DFT results

Tm-doped antipolar orthorhombic Pbca HfO2 with 6.25% Tm on the cation sites and 1.56% charge-compensating O vacancies on the O sites (fully relaxed, single Hf30Tm2O63 SQS) was studied in r2SCAN+rVV10, where its volume per cation site equals 33.25 Å3. Within r2SCAN on r2SCAN+rVV10 geometries, a surface N atom (bonded to H and 2 Si; 0.3 Å below the adsorbate-free surface's top heavy atom) beside reacted dicobalt hexacarbonyl tert-butylacetylene (split into C12H9Co2O6 (on N and Si) and H (on N)) on beta-Si3N4 (0001) (clean surface) (at a coverage of 0.67/nm²) (remark: the surface is metastable, as it has a lower form; other products may be lower) is found to have a net Bader charge of the nitrogen atom in the ground state of -1.96 e and a Bader charge of N with the core hole (hole charge included) of -1.58 e. Within DFT (LDA), Zn/Sn co-substituted wurtzite AlN with cation-site fractions of 25% Zn and 25% Sn (unstressed, one Al24Zn12Sn12N48 SQS, uniform polarity inversion across the flat-layer hexagonal state) (remark: not checked against measurements) is found to have a polarization switching barrier of 279.0 meV per formula unit, an E_reversed − E_initial (dopants fixed in place) of -3.1 meV per formula unit and a spontaneous polarization Ps (half the switched charge along c) of 129.2 μC cm⁻². Within r2SCAN on r2SCAN+rVV10 geometries, a surface Zr atom (bonded to 6 O, and to C of the adsorbate; 1.8 Å below the adsorbate-free surface's top heavy atom) beside reacted CF2 (split into CHFO (with OH from the slab, on Zr) and F (on Zr)) on OH-terminated m-ZrO2(-111) (4.5 bridging OH nm⁻²) (at a coverage of 0.75/nm²) (remark: other products may be lower) is found to have a net Bader charge of the zirconium atom in the ground state of 2.61 e and a Bader charge of Zr with the core hole (hole charge included) of 2.65 e. An ordered monolayer of the thiol C10H5F17S (R-SH → RS* + ½ H2, R = 1H,1H,2H,2H-perfluorodecyl) on clean Ir(111) was studied in BEEF-vdW on rev-vdW-DF2 geometries (remark: not checked against measurements; a thicker slab probably binds a little more strongly; a small difference, which magnifies errors), where its ΔE per added molecule (2.24 → 2.62 molecules/nm², ΔE < 0 favorable) equals -3.1 eV and its ΔE per added molecule (2.62 → 3.14 molecules/nm², ΔE < 0 favorable) equals -1.8 eV. Within RPBE-D3//r2SCAN+rVV10, SiH3(NMe2) adsorbed on GaAs(100)-(2×2), ending in As-S pairs (molecularly adsorbed at 0.78 per nm²) (remark: not checked against measurements) is found to have an E_ads (negative for stable adsorption) of -0.50 eV. C at a vacancy of Pd near Pd on Al's site in Pd2Al3 in P-3m1 (single substitution at one Al site, Wyckoff 2d) was studied in DFT (PBEsol) (remark: not checked against measurements; a lower pair with a displaced host atom isn't counted), where its formation energy above that of the most favorable C site, at the Pd-rich extreme where the formation energy of a native defect falls to zero equals 1.06 eV, its formation energy above that of the most favorable C site, at the Al-rich extreme where the formation energy of a native defect falls to zero equals 2.56 eV and its formation energy relative to the most stable C site, at the midpoint of the chemical potential range equals 1.81 eV. Within r2SCAN+rVV10//rev-vdW-DF2, Me-amd adsorbed on Si-terminated NiSi2(111) precovered with 5.2 CH3 per nm² (1.15 nm² cell, Me-amd: N,N'-dimethylacetamidinate) (remark: the same calculation in rev-vdW-DF2 missed its lab check on clean surfaces) is found to have a formation energy referenced to gas-phase CH4, NH3 and H2 of 3.90 eV and a change in adsorption energy relative to the clean surface (positive = weaker binding) of 0.42 eV. Cleavage along the (001) plane of FePd (iron palladium) in P4/mmm (L10, fracture between atomic planes spaced 1.86 Å apart, exposing Fe on one face and Pd on the other) was studied in RPBE on rescaled PBEsol geometries (remark: not checked against measurements), where its relaxed cleavage energy (sum over both faces, 1×1 cell) equals 3.34 J/m^2, its unrelaxed cleavage energy (total for both faces) equals 3.39 J/m^2 and its peak tensile stress in unrelaxed cleavage, approximated by the stress at PBEsol's peak-stress opening equals 23.3 GPa. Within DFT (r2SCAN), Ga migration by the interstitial mechanism in Ti2N in P42/mnm is found to have a m_Ga at the TS of 0 Bohr magnetons, a V_rel (saddle point) of 13.5 Å3, a closest Ga-Ti contact in the saddle-point configuration of 2.24 Å and a closest Ga-N contact in the saddle-point configuration of 2.54 Å. Within rev-vdW-DF2//r2SCAN+rVV10, fluorinated rutile GeO2(110) (5.6 terminal F/nm², 5.6 bridging F/nm²) after replacement of 1.9 O/nm² with 2 F each (1.07 nm² surface cell) (remark: a rebuilt layer, which a real surface needn't reach; sensitive to the slab's thickness) is found to have a change in vacuum level on surface modification, aligned to the potential in the slab interior of 0.05 eV. The reaction O-SnCl3* + H2O → O-SnCl2(OH)* + HCl (co-reactant's ligand exchange; following O-H* + SnCl4 → O-SnCl3* + HCl; the grafted Sn is bonded to one O and one OH of the surface) on hydroxylated rutile SnO2(110) with 4.7 terminal OH and 4.7 bridging OH per nm² (1.29 nm² surface cell) was studied in r2SCAN+rVV10 (remark: this method missed its lab check on barriers; sensitive to the slab's thickness), where its ΔE‡ (from the adsorbed state) equals 1.08 eV, its ETS relative to separated reactants equals 0.28 eV, its reverse barrier from the adsorbed products equals 0.17 eV and its effective energy barrier including the desorption step (largest climb from any state to any later state) equals 1.31 eV.